Calculated properties

| crystal | space group | system | method | remark | magnetic moment [μ_B/atom] | experiment |
|---|---|---|---|---|---|---|
| Mg4Fe2O7 | Cmce | - | PBE+U | - | 0.0 | - |
| Mn$_{2}$NF | R$\bar{3}$m, rhombohedral | - | PBEsol | not the ground state | 1.0 | - |
| Sr$_{2}$ZrRuO$_{6}$ | P4/mmm, tetragonal | - | PBE | - | 0.0 | - |
| Mn2HgGe | Pmmm | - | r²SCAN | - | 1.8 | - |
| VCo$_{2}$Ge | Fm$\bar{3}$m, cubic | - | PBEsol | - | 0.7 | - |
| YCr$_{5}$Fe$_{7}$ | Imm2, orthorhombic | - | PBE | doubtful | 0.6 | - |
| MnCoPd$_{3}$Cu$_{3}$ | Pmm2, orthorhombic | - | PBEsol | - | 0.9 | - |
| Co$_{3}$Mn$_{2}$S$_{2}$ | R$\bar{3}$m, rhombohedral | biaxial ε$_{∥}$ = -4.5%, (0001) plane | PBE | - | 1.0 | - |
| VPtS$_{4}$ | P2/m, monoclinic | 0.5 GPa | r2SCAN+D3(BJ) | - | 0.2 | - |
| K$_{2}$NaNi$_{2}$F$_{7}$ | I4/mmm, tetragonal | - | PBE+U | - | 0.0 | - |
| Li$_{4}$VO$_{4}$ | I$\bar{4}$, tetragonal | - | PBEsol | - | 0.1 | - |
| R-phase BiFeO$_{3}$ | - | uniaxial strain ∥ [0001]: +1% | HSE03 | not the ground state | 1.0 | BiFeO3 (perovskite): saturation moment per atom 0.01 μB (in a saturating field, 5 K, weak ferromagnetism of canted antiferromagnet, epitaxial film, SQUID magnetometry) |
| NiCoAl$_{2}$ | P4/mmm, tetragonal | at the lattice parameters of RuCoAl$_{2}$ | PBEsol | - | 0.1 | - |
| Fe$_{2}$Co$_{3}$Pt$_{3}$ | Fmmm, orthorhombic | - | LDA | - | 1.4 | - |
| Pt$_{2}$CoNi | I$\bar{4}$m2, tetragonal | - | revPBE | - | 0.8 | - |
| HfVO$_{4}$ | P2$_{1}$, monoclinic | biaxially strained by +3% in the (010) plane, cell otherwise fixed | PBE | - | 0.2 | - |
| Co$_{3}$Ni$_{3}$GeSi$_{2}$ | Pm, monoclinic | - | LDA | - | 0.1 | - |
| CoTi | Pm$\bar{3}$m, cubic | - | PBE | doubtful: the run may have ended in a false, metastable or unconverged electronic or spin state | 0.0 | - |
| FeBiBr | Pmn2$_{1}$, orthorhombic | at the lattice parameters of FeBiI | r²SCAN | - | 0.7 | - |
| CaLa$_{2}$FeO$_{6}$ | R$\bar{3}$, rhombohedral | uniaxial strain ∥ [0001]: +1% | PBEsol | - | 0.2 | - |
| Mn$_{2}$Ni$_{4}$HgSi | R$\bar{3}$m, rhombohedral | - | optB88-vdW | - | 1.0 | - |
| CrFeCN | P3m1, trigonal | biaxial ε$_{∥}$ = -1.6%, (0001) plane | PBE | - | 0.5 | - |
| La$_{2}$FeAlO$_{6}$ | Fm$\bar{3}$m, cubic | - | HSE06 | - | 0.3 | - |
| CoCrO$_{4}$ | Cmcm, orthorhombic | biaxial ε$_{∥}$ = +0.8%, (010) plane | PBE | - | 0.5 | - |